Calculated properties

A15 vanadium-gallium, on the lattice of V3Al / r2SCAN meta-GGA / DOS near E$_F$ (about ±0.2 eV) 1.227 states/eV per atom / DOS spin polarization near E$_F$ -34.74 %
CdSe in Fm-3m, -1% biaxial strain in the (001) plane / HSE06 hybrid DFT (remark: doubtful) / calculated E$_g$ (direct) 2.014 eV; vs lab value: unstrained CdSe (P63mc): band gap = 1.74 eV (300 K)
SnGe$_2$C in R3m / DFT-LDA / compression modulus 97 GPa
In$_5$P$_4$Sb in I-4m2, -3% biaxial strain in the (001) plane / r2SCAN meta-GGA / frequency of the lowest Γ-point optical mode (negative values denote imaginary frequencies) 35.48 cm-1